| Formula | Space group | Case | Functional | Remark | Result |
|---|---|---|---|---|---|
| antipolar Pbca Hf<sub>0.5</sub>Zr<sub>0.5</sub>O<sub>2</sub> with a cation-site Ca fraction of 3.12% and O-site vacancy fractions of 1.56% compensating plus 1.56% uncompensated | - | 0 GPa, Zr<sub>16</sub>Hf<sub>15</sub>CaO<sub>62</sub> quasirandom supercell, single configuration | r²SCAN+rVV10 | - | ECN(O) 3.4; mean O bond length 2.136 Å |
| GeHF⁻ + F dissociation channel of electron attachment to an isolated GeHF<sub>2</sub> molecule | - | - | PBE0-D3(BJ)//ωB97X-D3(BJ) | not checked against measurements | 0 K thermochemical threshold energy 2.81 eV |
| amorphous indium zinc oxide with an atomic In:Zn ratio of 1:3 | - | Zn atom (bonded to 3 O and 1 H; to 4 O without the defect; 1.70 Å from the defect) at an O vacancy holding two H (charge +2; as one H on metal and a hydroxyl; the missing O was bonded to 1 In and 3 Zn; nearest metals Zn at 1.9 Å, Zn at 1.9 Å, In at 2.4 Å, Zn at 2.5 Å and Zn at 3.0 Å) | DFT (r2SCAN) | not checked against measurements; a learned potential made the glass; without the cell's charged background, about 0.2 eV higher per unit of positive charge; with the core hole its sign may differ | Zn 1s BE shift (initial state only) vs. mean Zn BE of the defect-free film 1.10 eV; initial-state zinc 1s core-electron binding energy minus that of the same atom without the defect 1.01 eV |
| electron-induced dipolar dissociation of gaseous MoFCl<sub>5</sub> into F⁻ and MoCl<sub>5</sub>⁺ | - | - | r²SCAN-D4//ωB97X-D3(BJ) | not checked against measurements | 0 K thermochemical threshold energy 8.85 eV |
| Mo-O bond breaking by HF(aq) plus H<sub>3</sub>O⁺(aq) in MoO<sub>3</sub> modeled as a MoO<sub>2</sub>(OH)-OMoO<sub>2</sub>OH cluster | - | pathway with the new ligand coordinating to the metal first, 3 additional explicit waters, preformed etchant complex at 1 mol/L | r²SCAN-D4/SMD//B3LYP-D4 | this method missed its lab check; in ωB97M-V/SMD it lies below a neighboring minimum, so is no barrier from that side; includes the metal's uptake of water; the metal may hold too few waters; forms with a further bridge, which can be much lower, were left out | Gibbs free energy of the first transition state (Mo-F bond formation and H transfer) relative to the separated reactants at 25 °C 21.7 kJ/mol; TS3 free energy vs. free reactants (Mo-O bond rupture, 25 °C) 27.1 kJ/mol |
| isolated system of one neutral phosphorus atom and one neutral thallium atom | - | lowest state found, head-on (180° c.m. scattering), c.m. energies | scalar-relativistic PBE0 | not checked against measurements; lacks spin-orbit coupling, which matters here | distance of closest approach r<sub>0</sub> at E = 1 eV 1.931 Å; distance of closest approach r<sub>0</sub> at E = 3 eV 1.800 Å; distance of closest approach r<sub>0</sub> at E = 10 eV 1.590 Å; distance of closest approach r<sub>0</sub> at E = 30 eV 1.352 Å; distance of closest approach r<sub>0</sub> at E = 100 eV 1.074 Å |
| zinc-blende boron arsenide | - | Mo<sub>B</sub>, +1 charge state with 2 unpaired e⁻ | DFT (r2SCAN) | - | Mo self-force constant (same in all directions) 20.6 eV/Å² |
| cubic STO | Pm-3m | Zn<sub>Ti</sub>, under the most favourable growth conditions for the dopant, Δμ_Zn = -2.18 eV and Δμ_Ti = -8.87 eV relative to the elemental phases | r²SCAN with HSE06 band edges | not checked against measurements | energy of formation for net charge 0 with the electron chemical potential at the VBM 3.22 eV; energy of formation for net charge -2 with the electron chemical potential at the VBM 3.73 eV; formation energy with the Fermi level at midgap 0.40 eV |
| amorphous HfO2 with 6.7 OH per nm² | - | reaction O-H* + MoCl5 → O-MoCl4* + HCl at a full inhibitor layer of butanethiol (bound by BuSH + OH* → C4H9S* + H2O; 3.3 per nm²), 1.19 nm² cell, gas at 10 Pa | transition-state theory on HSE06-D3(BJ)//r²SCAN+rVV10 | not checked against measurements; from a constrained structure, not a true saddle; one patch of a glass that a learned potential made; the products lie above the transition state; with estimated vibrations | log10 of net reaction events per site per second at 250 °C, disregarding competing reactions -1.8; log10 of net reaction events per site per second at 400 °C, disregarding competing reactions -0.9; log10 of net reaction events per site per second at 550 °C, disregarding competing reactions -1.1 |
| 0.25 ML O(hcp)/Ru(0001)-(2×2) | - | S atom (bonded to 2 H, and to Ru of the surface) of intact adsorbed H2S, adsorbate coverage of 0.99 per nm² | RPBE ΔSCF on r²SCAN+rVV10 geometries | not checked against measurements | S 2p3/2 binding energy shift relative to S bonded to 2 H in gas-phase H<sub>2</sub>S, with the work function of the adsorbate-free surface added -1.42 eV |
| zinc-blende GaSb | F-43m | Ta on Ga's site | r²SCAN+rVV10 | the spin is unsure | number of unpaired electrons in the +1 charge state 1; number of unpaired electrons in the 0 charge state 2; on-site magnetic moment of Ta in the +1 charge state, integrated over the PAW sphere 0.68 μB; on-site magnetic moment of Ta in the 0 charge state, integrated over the PAW sphere 1.19 μB |
| amorphous gallium zinc oxide with an atomic Ga:Zn ratio of 5:1 | - | Ga atom (with a share of the trapped electrons; neighbours O at 1.90, 1.92 and 1.99 Å; nearest metal Ga at 2.48 Å; 3.2 Å from the defect) at interstitial H (charge -1; as a hydroxyl; nearest metals Ga at 2.6 Å, Zn at 2.7 Å, Ga at 3.1 Å, Ga at 3.2 Å and Ga at 3.3 Å) | DFT (r2SCAN) | a learned potential made the glass; metals trap two of the electrons, and in HSE06 such forms are almost never as stable as charge +1; includes a lasting rearrangement of the glass | excess s-electron population in the atomic sphere over that of the same atom in the absence of the defect 0.10 |